Q: What does PBEsol give for ordered Cd0.5Zn0.5O [P3m1] (-2.25% biaxial strain in the (0001) plane)?
A: The energy difference ΔE with respect to the unstrained lattice is 6.646 meV per atom and the mean biaxial stress (tension positive) is -3.360 GPa.

Q: What does MACE-MPA-0+D3(BJ) (machine-learned potential) give for ZnCu2O4 [I41/amd] (-1.5% biaxial strain in the (100) plane)?
A: The energy difference ΔE with respect to the unstrained lattice is 2.616 meV per atom and the mean biaxial stress (tension positive) is -2.446 GPa.

Q: What does RPBE give for cuprite Cu2O (+0.8% biaxial strain in the (001) plane)?
A: The energy difference ΔE with respect to the unstrained lattice is 0.194 meV per atom and the mean biaxial stress (tension positive) is 0.294 GPa.

Task: estimate the SevenNet-l3i5 (machine-learned potential) result for AgLa3SiS7 [P63] (-0.5% biaxial strain in the (0001) plane).
Answer: energy difference ΔE with respect to the unstrained lattice 0.341 meV per atom and mean biaxial stress (tension positive) -0.475 GPa

Q: What does PET-MAD-S 1.6 (machine-learned potential) give for TaAlO4 [C2/m] (-0.75% uniaxial strain along [010])?
A: The energy difference ΔE with respect to the unstrained lattice is 0.610 meV per atom and the stress along the uniaxial loading direction (positive for tension) is -2.249 GPa.

Q: What does PET-OMAD-S (machine-learned potential) give for an atomically thin sheet of ordered Sn0.5Ge0.5Bi2Te4 (+2% uniaxial strain along a shortest lattice vector, other dimensions held)?
A: The energy difference ΔE with respect to the unstrained lattice is 1.713 meV per atom and the in-plane uniaxial stress (+ tensile, − compressive) is 1.165 N/m.

Task: estimate the SevenNet-l3i5 (machine-learned potential) result for Cr2Te3 [R-3] (+2.4% uniaxial strain along [0001]).
Answer: energy difference ΔE with respect to the unstrained lattice 1.762 meV per atom and stress along the uniaxial loading direction (positive for tension) 0.907 GPa

Task: estimate the PBEsol result for SnTiBa2O6 [P4/mmm] (-1.5% biaxial strain in the (110) plane).
Answer: energy difference ΔE with respect to the unstrained lattice 7.069 meV per atom and mean biaxial stress (tension positive) -5.521 GPa

Task: estimate the PET-OMAD-S (machine-learned potential) result for Nb3NiZn [I4mm] (-0.8% uniaxial strain along [100]).
Answer: energy difference ΔE with respect to the unstrained lattice 0.164 meV per atom and stress along the uniaxial loading direction (positive for tension) -0.486 GPa

Task: estimate the PET-OMAD-S (machine-learned potential) result for Pt2GeSi [Pmma] (+2% biaxial strain in the (001) plane).
Answer: energy difference ΔE with respect to the unstrained lattice 9.788 meV per atom and mean biaxial stress (tension positive) 5.044 GPa

Task: estimate the PET-OMAD-S (machine-learned potential) result for ordered Hf0.75Zr0.25O2 [Amm2] (-2.4% uniaxial strain along [010], other dimensions held).
Answer: energy difference ΔE with respect to the unstrained lattice 7.676 meV per atom and stress along the uniaxial loading direction (positive for tension) -9.690 GPa

Task: estimate the Stillinger-Weber (force field) result for ordered Zn0.5Hg0.5S [P-4m2] (+0.75% uniaxial strain along [100]).
Answer: energy difference ΔE with respect to the unstrained lattice 0.332 meV per atom and stress along the uniaxial loading direction (positive for tension) 0.638 GPa

Task: estimate the PET-OMat-S (machine-learned potential) result for hexagonal CdTe (+1.5% shear strain between [0001] and [1-100]).
Answer: energy difference ΔE with respect to the unstrained lattice 0.242 meV per atom and σ_shear 0.154 GPa

Q: What does Vashishta (force field) give for wurtzite SiC (+0.75% biaxial strain in the (10-10) plane)?
A: The energy difference ΔE with respect to the unstrained lattice is 1.525 meV per atom and the mean biaxial stress (tension positive) is 3.212 GPa.

Task: estimate the PBEsol result for an atomically thin sheet of CdGeI6 (+1.6% biaxial strain in its plane).
Answer: energy difference ΔE with respect to the unstrained lattice 1.750 meV per atom and average in-plane stress σ_2D (+ tensile, − compressive) 0.339 N/m

Q: What does MACE-MPA-0 (machine-learned potential) give for ordered In0.5Ga0.5FeO3 [P-3m1] (-0.75% biaxial strain in the (10-10) plane)?
A: The energy difference ΔE with respect to the unstrained lattice is 0.687 meV per atom and the mean biaxial stress (tension positive) is -1.252 GPa.

Task: estimate the PET-OMAD-S (machine-learned potential) result for AlCdTi4C2 [P-6m2] (+0.8% biaxial strain in the (10-10) plane).
Answer: energy difference ΔE with respect to the unstrained lattice 1.390 meV per atom and mean biaxial stress (tension positive) 1.959 GPa

Q: What does GFN1-xTB (tight binding) give for ordered Si0.5Ge0.5 [P3m1] (-1% uniaxial strain along [1-100])?
A: The energy difference ΔE with respect to the unstrained lattice is 0.781 meV per atom and the stress along the uniaxial loading direction (positive for tension) is -1.080 GPa.

Task: estimate the GFN1-xTB (tight binding) result for AlIn5N6 [Cm] (+0.75% uniaxial strain along [100]).
Answer: energy difference ΔE with respect to the unstrained lattice 0.247 meV per atom and stress along the uniaxial loading direction (positive for tension) 0.637 GPa

Task: estimate the PBEsol result for monoclinic BiBaO3 [C2/m] (+6.75% shear strain between [010] and [001]).
Answer: energy difference ΔE with respect to the unstrained lattice 10.33 meV per atom and σ_shear 3.362 GPa

Q: What does PET-OMat-S (machine-learned potential) give for BiRbO3 [Pm-3m] (-2.4% uniaxial strain along [110])?
A: The energy difference ΔE with respect to the unstrained lattice is 4.164 meV per atom and the stress along the uniaxial loading direction (positive for tension) is -3.454 GPa.

Task: estimate the PBEsol result for trigonal Te [P3121] (-1.5% uniaxial strain along [11-20]).
Answer: energy difference ΔE with respect to the unstrained lattice 0.791 meV per atom and stress along the uniaxial loading direction (positive for tension) -0.512 GPa

Q: What does r2SCAN give for Sr2RuO2S2 [Imm2] (+1% biaxial strain in the (001) plane)?
A: The energy difference ΔE with respect to the unstrained lattice is 2.138 meV per atom and the mean biaxial stress (tension positive) is 2.002 GPa.

Task: estimate the PET-MAD-S 1.6 (machine-learned potential) result for MoW2 [Cmme] (+3.6% biaxial strain in the (001) plane).
Answer: energy difference ΔE with respect to the unstrained lattice 47.02 meV per atom and mean biaxial stress (tension positive) 12.58 GPa